| formula | space group | system | functional | remark | result | experiment |
|---|---|---|---|---|---|---|
| SrSb3S3Br5 | P1 | (20-1) surface | r²SCAN+rVV10 | - | surface energy σ 0.23 J m-2 | - |
| InCuBa2O3Te | P4/nmm | - | r²SCAN+rVV10 | - | mass per unit volume 6.77 g/cm3; energy relative to competing phases 9 meV per atom; atomization energy per atom 4.81 eV/atom | - |
| Ca2GaSbO6 | R-3 | - | r²SCAN+rVV10 | - | mass per unit volume 5.35 g/cm3; energy relative to competing phases 22 meV per atom; atomization energy per atom 5.27 eV/atom | - |
| W7Si14N28F | P-6 | - | DFT-r2SCAN | - | enthalpy of formation -1.11 eV/atom | - |
| CuZn2AlP8 | P21/c | - | r²SCAN+rVV10 | - | mass per unit volume 3.40 g/cm3; energy relative to competing phases 31 meV per atom; atomization energy per atom 3.60 eV/atom | - |
| Ba7Ta8O24 | P-3m1 | neutral O vacancy | DFT-r2SCAN | - | change in net spin moment caused by a single vacancy 0.00 μ_B | - |
| ZrCr2C6Te4 | P-3m1 | - | DFT-r2SCAN | the magnetic order is undecided | total magnetic moment per atom 0.48 μB/atom | - |
| Tc4ScGe2 | P4_2/mnm | He interstitial defect | DFT-r2SCAN | - | net spin moment change of the simulation cell after inserting one helium atom 0.00 μ_B | - |
| TiZn2Sr4BaN6 | P4/nmm | - | DFT-r2SCAN | - | V/N 18.2 Å³/atom | - |
| Ga2CuRh | Cmme | (110) surface | r²SCAN+rVV10 | - | workfunction 4.80 eV | - |
| Sc5O2N3 | Immm | - | DFT-r2SCAN | - | shear modulus μ 149 GPa; modulus of elasticity in tension 359 GPa | - |
| Bi10Ca2O17 | P1 | - | DFT-HSE06 | - | calculated direct gap Eg^dir 3.51 eV; calculated band gap in the presence of spin-orbit coupling 3.26 eV | - |
| CdAg2GeSe4 | Pmn2_1 | - | HSE06 with spin-orbit coupling | - | calculated energy gap 0.93 eV | - |
| ordered K0.25Na1.75BaMgP2O8 | P1 | Na self-interstitial | DFT-r2SCAN | - | relaxation volume Ω_rel of an interstitial sodium atom 36.8 Å³ | - |
| TiGdNaO4 | P-42_1m | - | DFT-r2SCAN | - | mass per unit volume 5.48 g/cm3; atomization energy per atom 6.25 eV/atom | - |
| Sr3RbN8 | P4/nmm | - | r²SCAN+rVV10 | - | total magnetic moment per atom 0.00 μB/atom | - |
| W3Mo2O15 | P21/m | - | r²SCAN+U+rVV10 | - | enthalpy of formation -2.01 eV/atom | - |
| K2NiC4N4 | P2_1/c | - | r²SCANh | - | V/N 19.5 Å³/atom | - |
| RbB4CN3 | P6_3/mmc | - | DFT-r2SCAN | - | mass per unit volume 2.37 g/cm3; energy relative to competing phases 5 meV per atom; atomization energy per atom 6.27 eV/atom | - |
| ZrGe8Si3Se24 | P1 | (211) surface | r²SCAN+rVV10 | - | surface energy σ 0.52 J m-2 | - |
| NH4CdCl3-type HfSrSe3 | - | - | DFT-r2SCAN | - | B0 64 GPa | - |
| ReMoWTa | F-43m | - | DFT-r2SCAN | - | B0 296 GPa | - |
| TiLuSi | I4/mmm | - | DFT-PBEsol | - | enthalpy of formation -0.67 eV/atom | - |
| AlHg2KTe4 | I-42m | - | r²SCAN+rVV10 | - | mass per unit volume 6.02 g/cm3; energy relative to competing phases 93 meV per atom; atomization energy per atom 2.47 eV/atom; N(EF) 0.02 per eV per atom | - |
| NiB | P4_2/nmc | (112) surface, spin-unpolarized | DFT-r2SCAN | - | workfunction 5.27 eV | - |
| CsSiC3 | P-3m1 | - | DFT-r2SCAN | - | B0 72 GPa | - |
| Cd2SCl2 | P-3m1 | - | r²SCAN+rVV10 | - | total magnetic moment per atom 0.00 μB/atom | - |
| MgCu2GeO4 | C2/m | - | DFT-r2SCAN | - | mass per unit volume 5.48 g/cm3; energy relative to competing phases 25 meV per atom; atomization energy per atom 4.73 eV/atom | - |
| orthorhombic perovskite HfSrO3 | Pnma | - | r²SCAN0 | - | enthalpy of formation -3.69 eV/atom | formation enthalpy = -426.26 kcal/mol (298 K) |
| CsGd2AlTa2O10 | P21/c | - | r²SCAN+rVV10, with faces that a learned potential relaxed and DFT didn't | - | E_f (5 nm NP, from slabs relaxed by MLIP, not DFT) -3.271 eV/atom | - |
| YPd5Hg2 | I4/mmm | - | DFT (LDA) | - | V/N 16.4 Å³/atom | - |
| chalcopyrite ZnSnP2 | I-42d | - | DFT-r2SCAN | - | B0 74 GPa | bulk modulus = 69.4 GPa (chalcopyrite, 298 K) |